Calculated properties

Task: estimate the PBE result for InAlO$_3$ in Cm.
Answer: shortest distance from O to its first shell of neighbours 1.796 Å and longest distance from O to its first shell of neighbours 2.151 Å

Task: estimate the LDA result for YScTa$_2$O$_8$ in C2.
Answer: shortest distance from O to its first shell of neighbours 1.867 Å and longest distance from O to its first shell of neighbours 1.955 Å

Task: estimate the PBE result for Ca3WO6 in P21/c.
Answer: shortest distance from O to its first shell of neighbours 1.935 Å and longest distance from O to its first shell of neighbours 1.955 Å

Task: estimate the PBE result for MgZn$_3$O$_4$ in Pm.
Answer: shortest distance from O to its first shell of neighbours 1.980 Å and longest distance from O to its first shell of neighbours 2.018 Å

Task: estimate the PBEsol result for LaTa$_3$O$_9$ in C2/m.
Answer: shortest distance from O to its first shell of neighbours 1.895 Å and longest distance from O to its first shell of neighbours 2.101 Å

Q: What does r2SCAN give for TaNbO$_5$ in P2/m (biaxial ε$_∥$ = +2.4%, (001) plane) (remark: doubtful)?
A: The shortest distance from O to its first shell of neighbours is 1.801 Å.